Simulation summary

We ran ωB97M-V//ωB97X-D3(BJ) on the gas-phase dissociative electron attachment e⁻ + GaMe2(iPr-amd) → GaMe(iPr-amd) + CH3⁻ (iPr-amd: N,N'-diisopropylacetamidinato) (remark: not checked against measurements) and found that its thermodynamic threshold (T = 0 K) is 3.31 eV.
When the gas-phase dissociative electron attachment e⁻ + CrCp(CO)(NO) → CrCp(NO)⁻ + CO is calculated with B2GP-PLYP-D3(BJ)//ωB97X-D3(BJ) (remark: not checked against measurements), the thermodynamic threshold (T = 0 K) is -0.27 eV.
When the gas-phase dissociative ionization e⁻ + HfEt(NMe2)2 → HfEt(NMe2) + NMe2⁺ (rearranged) + 2 e⁻ is calculated with r2SCAN-D4//ωB97X-D3(BJ) (remark: not checked against measurements; the spin-orbit correction may lower a closed shell slightly too much), the thermodynamic threshold (T = 0 K) is 9.91 eV.
When the gas-phase dissociative ionization e⁻ + tmeda → (CH3)2NCH2CH2 + NMe2⁺ (rearranged) + 2 e⁻ (parent molecule: tetramethylethylenediamine) is calculated with r2SCAN-D4//ωB97X-D3(BJ), the thermodynamic threshold (T = 0 K) is 8.84 eV.
We ran CCSD(T)//ωB97X-D3(BJ) on the gas-phase ion-pair formation e⁻ + SiH2(NMe2)2 → SiH2(NMe2)⁻ + NMe2⁺ (rearranged) + e⁻ (remark: not checked against measurements) and found that its thermodynamic threshold (T = 0 K) is 8.62 eV.
When gas-phase NH$_{3}$⁺ formation via e⁻ + TiF$_{4}$(NH$_{3}$) → TiF$_{4}$ + NH$_{3}$⁺ + 2e⁻ is calculated with CCSD(T)//ωB97X-D3(BJ) (remark: not checked against measurements), the thermodynamic threshold (T = 0 K) is 10.94 eV.
We ran PBE0-D3(BJ)//ωB97X-D3(BJ) on the gas-phase dissociative electron attachment e⁻ + MoO2H(iPr-amd) → Mo(O)H(iPr-amd)⁻ + O (iPr-amd: N,N'-diisopropylacetamidinato) (remark: not checked against measurements) and found that its thermodynamic threshold (T = 0 K) is 5.57 eV.
When the gas-phase dissociative electron attachment e⁻ + Hf(vinyl)(NMe2)3 → Hf(NMe2)3 + C2H3⁻ is calculated with B2GP-PLYP-D3(BJ)//ωB97X-D3(BJ) (remark: not checked against measurements), the thermodynamic threshold (T = 0 K) is 3.35 eV.
We ran PBE0-D3(BJ)//ωB97X-D3(BJ) on the gas-phase dissociative electron attachment e⁻ + Y(vinyl)3 → Y(vinyl)2 + C2H3⁻ (remark: not checked against measurements) and found that its thermodynamic threshold (T = 0 K) is 2.84 eV.
When the gas-phase dissociative electron attachment e⁻ + P(NH2)(OtBu)2 → P(NH2)(OtBu)⁻ + OtBu is calculated with ωB97M-V//ωB97X-D3(BJ) (remark: not checked against measurements), the thermodynamic threshold (T = 0 K) is 3.38 eV.
When ion-pair production in the gas phase (e + Cr(CO)$_{4}$(PF$_{3}$) → Cr(CO)$_{4}$⁺ + PF$_{3}$⁻ + e) is calculated with B2GP-PLYP-D3(BJ)//ωB97X-D3(BJ) (remark: not checked against measurements; a ground state's spin is unsure), the thermodynamic threshold (T = 0 K) is 10.01 eV.
When the gas-phase dissociative ionization e⁻ + WCl5(NiPr2) → WCl5⁺ + NiPr2 + 2 e⁻ is calculated with ωB97M-V//ωB97X-D3(BJ) (remark: not checked against measurements), the thermodynamic threshold (T = 0 K) is 10.51 eV.
When the gas-phase dissociative ionization e⁻ + HfI(NMe2)2 → HfI(NMe2) + NMe2⁺ (rearranged) + 2 e⁻ is calculated with PBE0-D3(BJ)//ωB97X-D3(BJ) (remark: not checked against measurements), the thermodynamic threshold (T = 0 K) is 9.87 eV.
We ran CCSD(T)//ωB97X-D3(BJ) on the gas-phase ion-pair formation e⁻ + GeCl2(NMe2) → GeCl2⁻ + NMe2⁺ (rearranged) + e⁻ (remark: not checked against measurements) and found that its thermodynamic threshold (T = 0 K) is 5.59 eV.
We ran r2SCAN-D4//ωB97X-D3(BJ) on the gas-phase dissociative ionization e⁻ + NbO(OH)(OiPr)2 → NbO(OiPr)2⁺ + OH + 2 e⁻ (remark: not checked against measurements) and found that its thermodynamic threshold (T = 0 K) is 11.81 eV.
When the gas-phase dissociative electron attachment e⁻ + NbO(OH)(OiPr)2 → Nb(OH)(OiPr)2⁻ + O is calculated with ωB97M-V//ωB97X-D3(BJ) (remark: not checked against measurements), the thermodynamic threshold (T = 0 K) is 7.44 eV.
We ran ωB97M-V//ωB97X-D3(BJ) on the gas-phase dissociative ionization e⁻ + TaF4(NiPr2) → TaF3(NiPr2) + F⁺ + 2 e⁻ (remark: not checked against measurements) and found that its thermodynamic threshold (T = 0 K) is 23.44 eV.
We ran r2SCAN-D4//ωB97X-D3(BJ) on the gas-phase dissociative electron attachment e⁻ + TiCl3(dmae) → TiCl2(dmae) + Cl⁻ (dmae: 2-dimethylaminoethoxo) (remark: not checked against measurements) and found that its thermodynamic threshold (T = 0 K) is 0.34 eV.
We ran PBE0-D3(BJ)//ωB97X-D3(BJ) on the gas-phase dissociative ionization e⁻ + SeMe(OtBu) → Se(OtBu) + CH3⁺ + 2 e⁻ (remark: not checked against measurements) and found that its thermodynamic threshold (T = 0 K) is 12.47 eV.
When the gas-phase dissociative electron attachment e⁻ + PMe2(tBu) → PMe2 + tBu⁻ is calculated with r2SCAN-D4//ωB97X-D3(BJ) (remark: not checked against measurements), the thermodynamic threshold (T = 0 K) is 2.64 eV.
We ran CCSD(T)//ωB97X-D3(BJ) on the gas-phase dissociative ionization e⁻ + SiBr(OMe)3 → Si(OMe)3 + Br⁺ + 2 e⁻ (remark: not checked against measurements) and found that its thermodynamic threshold (T = 0 K) is 16.10 eV.
We ran r2SCAN-D4//ωB97X-D3(BJ) on the gas-phase dissociative electron attachment e⁻ + CoCp(CO)(thf) → CoCp(thf)⁻ (as loosely held pieces) + CO (thf: tetrahydrofuran) (remark: not checked against measurements; a ground state's spin is unsure) and found that its thermodynamic threshold (T = 0 K) is 1.99 eV.
When the gas-phase dissociative electron attachment e⁻ + FeCp(SiH3)(CO)2 → Fe(SiH3)(CO)2⁻ (rearranged) + Cp is calculated with B2GP-PLYP-D3(BJ)//ωB97X-D3(BJ) (remark: not checked against measurements; the double hybrid and the other functionals disagree), the thermodynamic threshold (T = 0 K) is 4.09 eV.
When the gas-phase dissociative electron attachment e⁻ + B(CH2tBu)Cl2 → BCl2 + CH2tBu⁻ is calculated with CCSD(T)//ωB97X-D3(BJ) (remark: not checked against measurements), the thermodynamic threshold (T = 0 K) is 4.25 eV.